Calculated properties

compound & symmetry & case & theory & remark & result \\
\hline
a-ZnSnO$_3$ & - & one H2O molecule, site of lowest insertion energy in one supercell, nearest atom of the unperturbed glass 1.18 Å from its center, tightest contact H–O 1.39 Å & r2SCAN+rVV10 & not checked against measurements; a learned potential made the glass; bonds of the glass change; for the intact gas, which may also react with the glass; the energy may include a settling of the glass & binding energy of the dissolved species in the host (free gas as zero, negative if bound) -0.59 eV; ΔZPE of dissolution 0.10 eV \\
tetragonal Nb$_4$N$_3$ & I4/mmm, tetragonal & Os replacing Nb (OsNb), lowest-energy inequivalent site & optB86b-vdW on r2SCAN geometries & not checked against measurements & heat of solution of osmium (references: bulk Os and bulk Nb) 2.92 eV \\
cubic ZrC & Fm$\bar{3}$m, cubic & Co in an interstitial position (Co$_{i}$) & DFT (r2SCAN) & not checked against measurements & heat of solution of Co from bulk cobalt 5.06 eV \\
a-Ga$_2$O$_3$ & - & one triplet O2 molecule, lowest-energy site in one cell, centered 2.13 Å from the nearest atom of the pristine glass, shortest O–O contact 2.50 Å & rev-vdW-DF2 on r2SCAN+rVV10 geometries & not checked against measurements; a learned potential made the glass; bonds of the glass change; the search can miss sites where the gas takes an electron or reacts & binding energy of the dissolved species in the host (free gas as zero, negative if bound) 0.78 eV \\
orthorhombic MoN & Pnma, orthorhombic & Nb in an interstitial position (Nb$_{i}$) & DFT (r2SCAN) & not checked against measurements; the perfect host can distort, which makes this less sure; it pushes an atom of Mo off its site & heat of solution of Nb from bulk niobium 6.92 eV \\
V2AlC & P63/mmc & Sc on V's site & DFT (r2SCAN) & not checked against measurements & heat of solution of scandium (references: bulk Sc and bulk V) 0.49 eV \\
hexagonal VSi$_2$ & P6$_2$22, hexagonal & Br bound to the V vacancy, Br coordinated by 4 V and 8 Si, one Si displaced from its site onto the V sublattice, vacancy formation energy included, Br from HBr with H$_2$ as by-product, removed V referenced to elemental V & DFT (r2SCAN) & not checked against measurements & E$_{sol}$ (no ZPE) 7.92 eV; dissolution energy including zero-point vibrational energy 7.92 eV \\
TaN & P-6m2 & Fe on Ta's site & PBEsol on r2SCAN geometries & not checked against measurements & heat of solution of iron (references: bulk Fe and bulk Ta) 2.76 eV \\
hexagonal Ta$_5$N$_6$ & P6$_3$/mcm, hexagonal & F bound to the Ta vacancy, energetically preferred Ta site, 2 Ta and 4 N around F, vacancy creation energy counted, F supplied by F$_2$ gas, removed Ta transferred to its elemental reservoir & RPBE on rescaled r2SCAN geometries & not checked against measurements; the real crystal is probably full of vacancies, unlike this ideal one; a site further from the vacancy may bind it more & E$_{sol}$ (no ZPE) -0.07 eV; solution energy with zero-point vibrational energy (ZPVE) evaluated at the r2SCAN level -0.01 eV \\
interstitial Mn in a-SiCN:H with 39 at.% H & - & total cell charge 0, mean over cells of the lowest-energy site & r2SCAN+rVV10 on r2SCAN geometries & not checked against measurements; the glass is a bond-switching model; the glass settled further in some cells & insertion energy relative to bulk Mn 0.94 eV; dissolution energy with respect to a free Mn atom -2.51 eV \\
cubic AlCo & Pm$\bar{3}$m, cubic & P bound to the Co vacancy, P adjacent to 8 Al and 6 Co, including the cost of creating the Co vacancy, relative to gas-phase P2 and pure cobalt & RPBE on rescaled r2SCAN geometries & not checked against measurements; run without spin, though r2SCAN would give the crystal moments & E$_{sol}$ (no ZPE) 1.74 eV; solution energy with zero-point vibrational energy (ZPVE) evaluated at the r2SCAN level 1.77 eV \\
Mo2C & Pbcn & B trapped at a vacancy of Mo, B next to 1 C and 4 Mo, including the vacancy's formation, B taken from B2H6 with release of H2, removed Mo referred to the pure element & r2SCAN+rVV10 on rescaled r2SCAN geometries & not checked against measurements & E$_{sol}$ (no ZPE) 2.49 eV; solution energy with zero-point vibrational energy (ZPVE) evaluated at the r2SCAN level 2.15 eV \\
one Rh interstitial in carbon-doped oxide (SiCOH) with a methyl-to-Si ratio of 1/3 & - & q = +2, midgap Fermi level, mean over the most stable site in each supercell & HSE06 on r2SCAN geometries & not checked against measurements; the glass is a bond-switching model & dissolution energy with respect to a free Rh atom 1.11 eV \\
cubic HfC & Fm$\bar{3}$m, cubic & Rh replacing C (RhC), element-rich limits at μ$_i$ = μ$_i$(pure element) or where a vacancy formation energy reaches zero, other compounds neglected & RPBE on r2SCAN geometries & not checked against measurements & solution energy of Rh under Hf-rich conditions, relative to bulk Rh 3.55 eV; solution energy of Rh under C-rich conditions, relative to bulk Rh 4.67 eV \\
Ta2C & P-3m1 & Ir on C's site, rich limits set by the pure elements or spontaneous vacancies, ignoring other compounds & PBEsol on r2SCAN geometries & not checked against measurements & solution energy of Ir under Ta-rich conditions, relative to bulk Ir 4.57 eV; solution energy of Ir under C-rich conditions, relative to bulk Ir 6.57 eV \\
cubic Al$_2$Pt & Fm$\bar{3}$m, cubic & Ag replacing Pt (AgPt), element-rich limits at μ$_i$ = μ$_i$(pure element) or where a vacancy formation energy reaches zero, other compounds neglected & optB86b-vdW on r2SCAN geometries & not checked against measurements & solution energy of Ag under Pt-rich conditions, relative to bulk Ag 2.51 eV; solution energy of Ag under Al-rich conditions, relative to bulk Ag -0.14 eV \\
additional silver atom in the amorphous HfO$_2$ matrix & - & total cell charge 0, mean over cells of the lowest-energy site & PBEsol on r2SCAN geometries & not checked against measurements; a learned potential made the glass; an electronic state is unsure; the glass settled further in some cells & insertion energy relative to bulk Ag 2.31 eV; dissolution energy with respect to a free Ag atom -0.78 eV \\
cubic TaC & Fm$\bar{3}$m, cubic & Be replacing Ta (BeTa) & RPBE on r2SCAN geometries & not checked against measurements & heat of solution of beryllium (references: bulk Be and bulk Ta) 2.65 eV \\
cubic AlMo$_3$ & Pm$\bar{3}$n, cubic & Au replacing Al (AuAl), element-rich limits at μ$_i$ = μ$_i$(pure element) or where a vacancy formation energy reaches zero, other compounds neglected & optB86b-vdW on r2SCAN geometries & not checked against measurements & solution energy of Au under Mo-rich conditions, relative to bulk Au 0.64 eV; solution energy of Au under Al-rich conditions, relative to bulk Au 1.55 eV \\
orthorhombic IrSi & Pnma, orthorhombic & S bound to the Ir vacancy, S coordination: 4 Si + 1 Ir, vacancy E$_f$ included, S ref.: H$_2$S with H$_2$ evolved, Ir ref.: pure element & RPBE on rescaled r2SCAN geometries & not checked against measurements & E$_{sol}$ (no ZPE) 2.67 eV; solution energy with zero-point vibrational energy (ZPVE) evaluated at the r2SCAN level 2.59 eV \\
trigonal Al$_3$Ni$_2$ & P$\bar{3}$m1, trigonal & Y replacing Ni (YNi), element-rich limits at μ$_i$ = μ$_i$(pure element) or where a vacancy formation energy reaches zero, other compounds neglected & PBEsol on r2SCAN geometries & not checked against measurements & solution energy of Y under Ni-rich conditions, relative to bulk Y 3.20 eV; solution energy of Y under Al-rich conditions, relative to bulk Y 1.64 eV \\
ZrSi2 & Cmcm & P trapped at a vacancy of Zr, P next to 2 Si and 5 Zr, one Si atom moved from its own site to a site of Zr, including the vacancy's formation, P taken from PH3 with release of H2, removed Zr referred to the pure element & r2SCAN+rVV10 on rescaled r2SCAN geometries & not checked against measurements & E$_{sol}$ (no ZPE) 4.08 eV; solution energy with zero-point vibrational energy (ZPVE) evaluated at the r2SCAN level 3.89 eV \\
cubic TiRu & Pm$\bar{3}$m, cubic & La replacing Ti (LaTi), element-rich limits at μ$_i$ = μ$_i$(pure element) or where a vacancy formation energy reaches zero, other compounds neglected & RPBE on r2SCAN geometries & not checked against measurements & solution energy of La under Ru-rich conditions, relative to bulk La 1.99 eV; solution energy of La under Ti-rich conditions, relative to bulk La 3.47 eV \\
MoC & P-6m2 & Sn on C's site, rich limits set by the pure elements or spontaneous vacancies, ignoring other compounds & DFT (r2SCAN) & not checked against measurements & solution energy of Sn under Mo-rich conditions, relative to bulk Sn 7.95 eV; solution energy of Sn under C-rich conditions, relative to bulk Sn 8.38 eV \\